Calculated properties

HfTiNiSi2 (Pmc21) by SCAN (remark: doubtful: it includes the strain energy of another functional's geometry) => excess enthalpy over a mechanical mixture of P4/mbm Ti$_2$NiSi$_2$ and P4/mbm Hf$_2$NiSi$_2$ 3.081 meV per atom
Hf3TiNi2Si4 (Amm2) by SCAN (remark: doubtful: it includes the strain energy of another functional's geometry) => excess enthalpy over a mechanical mixture of P4/mbm Ti$_2$NiSi$_2$ and P4/mbm Hf$_2$NiSi$_2$ -0.082 meV per atom